Calculated properties

Formula & Space group & Case & Theory & Remark & Result \\
\hline
SiC & P63mc & Ga on Si's site at the quadruple Shockley stacking fault (4,4) on (0001), 4H polytype, Zhdanov numbers counted towards the Si face, charge -1, relative to its hexagonal site in the bulk on the polar fault's lower-energy side & HSE06 on r2SCAN geometries (VASP) & not checked against measurements; uncertain by about 0.01 eV from the potential step across the fault & relative energy of the site in a hexagonally stacked layer 0.9 Å from the fault centre towards the anion-terminated face 0.129 eV; relative energy of the site with local cubic stacking 1.6 Å from the fault midplane on the cation-face side 0.189 eV \\
Si(100)-(2×1), with one Cl on each dimer atom & - & etch step (*Si)GeCl3 + HCl(g) → *SiH + GeCl4(g) (HCl breaking the last Ge-Si back bond; once the site has reacted with 2 Cl2; Ge in place of the reacting Si atom), 1.18 nm² cell & r2SCAN+rVV10 & includes the strain of a crowded layer & new Si–H bond length in the product 1.47 angstrom \\
epitaxial Ir strained to the in-plane lattice of Nb(100) & - & - & r2SCAN+rVV10 & - & ε = (a$_∥$ − a$_0$)/a$_0$, with a$_0$ from the film's own fcc (100) 21.5 %; coherency strain relative to bcc (100) with the same volume per atom (tensile positive) 8.2 % \\
amorphous InGaZnO4 & - & O atom (bonded to 2 Ga and 1 Zn; to 1 In, 2 Ga and 2 Zn without the defect; 2.70 Å from the defect) at an O vacancy (charge +2; the missing O was bonded to 2 In and 1 Ga; nearest metals Ga at 2.4 Å, In at 2.5 Å, In at 2.5 Å, Ga at 3.0 Å and Zn at 3.1 Å) & DFT (r2SCAN) & not checked against measurements; a learned potential made the glass; without the cell's charged background, about 0.2 eV higher per unit of positive charge; with the core hole its sign may differ & O 1s binding energy shift without final-state effects, relative to the O average in the defect-free film 0.22 eV; initial-state O 1s core-level binding energy shift relative to the same atom in the defect-free structure 0.32 eV \\
dried a-SiO$_2$ with strained, exposed Si sites and 1.4 free OH/nm² & - & reaction PCl3 → PCl2* + Cl* (opening one of the surface's Si-O bonds), 1.45 nm² surface unit cell, gas-phase pressure of 10 Pa & transition-state theory on ωB97M-V//r2SCAN+rVV10 & r2SCAN+rVV10 missed its lab check on sticking probabilities; one patch of a glass that a learned potential made; the slab has a lower form & E$_a$(from adsorbed state, 250 °C) in the Arrhenius rate law 0.64 eV; log10(k/s⁻¹) from the adsorbed state at 250 °C 5.3; log10(k$_{rev}$/s⁻¹) at 250 °C -2.8; log10(forward TOF / s⁻¹) at 250 °C, without the back reaction -1.2 \\
the reaction Mo(NH2)(OH)* → MoO(NH2)* + H* on Mo/N-terminated β-Mo2N(001) & - & - & r2SCAN+rVV10//rev-vdW-DF2 & this method puts whole depositions too far uphill; the program warned about an electronic state & reaction energy with each species adsorbed separately -0.79 eV \\
Ge dangling bond with two Ge and one O back bonds near the Ge(001)/GeO$_2$ interface & - & 0.9 Å into the Ge from interface 1, total charge 0, reaction: Ge-H + H2O → Ge-OH + H2 & r2SCAN+rVV10 & one path at one site in one model; an end point may not be fully relaxed; the path dips below its start; not checked against measurements & IS energy vs. isolated neutral passivated site + H$_2$O(g) 0.05 eV \\
(0001) surface of β-Si$_3$N$_4$ terminated by F (6.0 nm⁻²) and NH (6.0 nm⁻²) & - & etch step (*N)2(*NH)SiF + HF(g) + HF(g) → (*N)2SiF2···*NH2 + HF(g) (HF adding across the Si-N back bond (to *NH), with a second HF as the proton's relay), 1.50 nm² surface cell & transition-state theory on HSE06-D3(BJ)//r2SCAN+rVV10 with a CCSD(T) cluster correction & r2SCAN+rVV10 missed its lab check on barriers; a lower path may exist & log10 of the rate constant in s⁻¹ for reaction from the adsorbed state at 25 °C -11.1; log10 of the rate constant in s⁻¹ for reaction from the adsorbed state at 250 °C -2.0; log10 of the rate constant in s⁻¹ for reaction from the adsorbed state at 600 °C 2.7 \\
gaseous c-C4F8O & - & name: octafluorotetrahydrofuran & B2GP-PLYP-D3(BJ)//ωB97X-D3(BJ) & not checked against measurements & electron affinity (adiabatic, anion much stretched) 0.14 eV; VDE of the anion (substantial bond elongation) 3.06 eV \\
clean Ru(0001) & - & reaction Ta(NMe2)5 → Ta(NMe2)4* + NMe2* (Ta(NMe2)5 = pentakis(dimethylamido)tantalum), 1.01 nm² surface unit cell, gas-phase pressure of 10 Pa & transition-state theory on rev-vdW-DF2//r2SCAN+rVV10 & this method missed its lab check on sticking probabilities; crowded by its periodic images & E$_a$(from adsorbed state, 250 °C) in the Arrhenius rate law 0.07 eV; log10(k/s⁻¹) from the adsorbed state at 250 °C 12.0; log10(k$_{rev}$/s⁻¹) at 250 °C 2.5; log10 of the reactive sticking coefficient at 250 °C 0.0 \\
Si–Ge bond-breaking reaction of the SiGe model cluster Si(GeH$_3$)(OH)$_2$-GeH$_3$ with HO$_2$⁻ (O–O bond retained) in water & - & explicit solvation by 3 further H2O, 1 mol dm⁻³ etchant, by an associative mechanism & PBE0-D3(BJ)/SMD//B3LYP-D4 & this method missed its lab check; the change with temperature is unreliable; ωB97M-V's barriers for Ge and SiGe are far above those from measured etch rates & log10 of the per-bond transition state theory rate in s⁻¹ at 80 °C in 1 M etchant 5.9 \\
Y_Hf–V_O pair at the 180° domain wall lying in the (010) plane of the polar o-phase (Pca2₁) of HfO$_2$ & - & with tetragonal displacements continuing across the wall and no slip of the polar layers, defect associate of charge +1 occupying (0, 0, 0) and (0.25, -0.25, -0.25) in reduced coordinates of the nonpolar parent, 3-fold coordinated oxygen site, 53 Å² of wall per associate & r2SCAN on r2SCAN+rVV10 geometries & not checked against measurements; uncorrected for its images' field, which can attract the wall; the defect changes its form as the wall passes & magnitude of the energy change of the defect from one domain to the other 0.108 eV \\
the gas-phase protolysis SiH2I2 + HCOOH → SiHI2OCHO + H2 & - & - & transition-state theory with Eckart tunneling on CCSD(T)//ωB97X-D3(BJ) & the same calculation in ωB97M-V missed its lab check on rates; its basis overbinds saddles with such heavy atoms, so the barrier is probably too low & log₁₀[k$_∞$(100 °C)/(cm³ molec⁻¹ s⁻¹)] -28.1; log₁₀[k$_∞$(200 °C)/(cm³ molec⁻¹ s⁻¹)] -25.4; log₁₀[k$_∞$(300 °C)/(cm³ molec⁻¹ s⁻¹)] -23.6; log₁₀[k$_∞$(400 °C)/(cm³ molec⁻¹ s⁻¹)] -22.3 \\
surface reaction CHCHCHCHCH(ads) + O(ads) → CHCHCHCHC(ads) + OH(ads) on Rh(111) & - & - & r2SCAN+rVV10//rev-vdW-DF2 & not checked against measurements; the slab's lower magnetic state isn't used & reaction energy with each species adsorbed separately -0.03 eV \\
the gas-phase dissociative electron attachment e⁻ + NbH2 → NbH + H⁻ & - & - & ωB97M-V//ωB97X-D3(BJ) & not checked against measurements & 0 K thermochemical threshold energy 1.99 eV \\
reaction Al(C$_2$H$_5$)Cl* → AlCl* + C$_2$H$_5$* on Al-terminated γ-TiAl(110) & - & - & harmonic transition-state theory on r2SCAN+rVV10//rev-vdW-DF2 & the same calculation in rev-vdW-DF2 missed its lab check on barriers; the slab's lower magnetic state isn't used & log10(k$_1$/s⁻¹), forward step, T = 200 °C 8.3; log10(k$_1$/s⁻¹), forward step, T = 300 °C 9.0; log10(k$_1$/s⁻¹), forward step, T = 400 °C 9.4; log10 of the reverse rate coefficient in s⁻¹ per surface site at 300 °C, for unit coverages of the reacting species 11.9 \\
As$_2$Ni$_4$Sc & No. 136 & crystal structure from r2SCAN & LAK + Boltzmann transport with a constant relaxation time & the same calculation in r2SCAN missed its lab check on Hall coefficients for a constant mean free path; the mean Hall coefficient's sign depends on the scattering that is assumed; so anisotropic that a polycrystal's value can lie far from the mean & ordinary R$_H$ at 295 K (H ∥ a, low-field limit, negative if electron-like) 0.351 ×10⁻¹⁰ m³/C; ordinary weak-field Hall coefficient at 295 K with the field along the c axis (negative for electron-like carriers) 4.91 ×10⁻¹⁰ m³/C; directional mean of the ordinary Hall coefficient for ω$_{cτ}$ ≪ 1 at 295 K (R$_H$ < 0 for electrons) 1.87 ×10⁻¹⁰ m³/C \\
Ge(100) slab with Cl surface coverage of 4.7 atoms per square nanometre, built from the bare p(2×2) surface with buckled dimers & - & reaction Cl(g) → Cl(surface), 1.28 nm² surface cell & RPBE//r2SCAN+rVV10 & r2SCAN+rVV10 missed its lab check on metals & average reaction energy from zero to this coverage -3.06 eV \\
amorphous Ga-Zn oxide (Ga:Zn = 1:2) & - & O atom (neighbours Ga at 1.84 Å (which has 4 O), Zn at 1.87 Å (4 O), Zn at 1.99 Å (4 O); 2.63 Å from the defect) at an O vacancy (charge +2; the missing O was bonded to 1 Ga and 2 Zn; nearest metals Zn at 2.1 Å, Ga at 2.5 Å, Zn at 2.5 Å, Ga at 2.6 Å and Ga at 3.7 Å) & DFT (r2SCAN) & not checked against measurements; a learned potential made the glass; without the cell's charged background, about 0.2 eV higher per unit of positive charge; with the core hole its sign may differ & O 1s binding energy shift without final-state effects, relative to the O average in the defect-free film 0.25 eV; initial-state O 1s core-level binding energy shift relative to the same atom in the defect-free structure 0.57 eV \\
fluorinated (0001)-oriented alpha-phase Al$_2$O$_3$, fluorine areal density 10.2×10¹⁴ cm⁻² & - & reaction Al* + 3 F* + 3 SiH4(g) → Al vacancy + AlH3(g) + 3 SiH3F(g) at a top Al atom (originally bonded to 3 F and 3 O), on a reconstructed surface, cell area 1.37 nm² & rev-vdW-DF2//r2SCAN+rVV10 & r2SCAN+rVV10 missed its lab check on which materials etch; the starting site has a lower form; the surface has many rebuilt forms, and lower ones may exist & energy of the overall reaction per atom removed 5.83 eV \\
gaseous SiF2(OEt) & - & name: ethoxodifluorosilicon & ωB97M-V without VV10//ωB97X-D3(BJ) & - & dipole moment 2.70 D \\
B-O$_5$Ta$_2$ & - & K$_{\mathrm{i}}$, growth conditions chosen to minimise the dopant's formation energy, K chemical potential -2.1 eV referenced to the element & r2SCAN with HSE06 band edges & a lower state may be missing; not checked against measurements & formation energy at the VBM for charge state +1 -0.26 eV; formation energy at the VBM for charge state 0 4.45 eV; formation energy ΔE$_f$ with the Fermi level at the center of the bandgap 2.11 eV \\
t-HfO$_2$:Mg (P42/nmc) with 3.12% Mg on the cation sublattice and 1.56% charge-compensating V_O on the O sublattice & - & on a (111) polar-phase template at -1% epitaxial strain, in its own energetically favored orientation, one Hf$_{31}$MgO$_{63}$ quasirandom configuration & r2SCAN+rVV10 & not checked against measurements; the tetragonal cell is distorted, and is tetragonal only on average & tr(ε$_∞$)/3 4.68 \\
bare NiAl(110) surface & - & Cl atom (bonded to Al and 2 Ni of the surface) of reacted SOCl2 (split into OS (on Al and Ni) and 2 × Cl (on Al and Ni)), coverage 1.08 × 10¹⁴ cm⁻² & r2SCAN ΔSCF on r2SCAN+rVV10 geometries & not checked against measurements; other products may be lower & Cl 2p3/2 binding energy plus the adsorbate-free surface's work function minus the 2p3/2 binding energy of Cl bonded to S in gaseous SOCl$_2$ -2.75 eV; Cl 2p3/2 CLS in the initial-state approximation, relative to Cl bonded to S in gas-phase SOCl$_2$, after addition of the adsorbate-free slab's work function 0.07 eV; final-state relaxation contribution to the Cl 2p3/2 chemical shift from chlorine bonded to sulfur in the free SOCl$_2$ molecule, vacuum-referenced by adding the adsorbate-free surface's work function -2.82 eV \\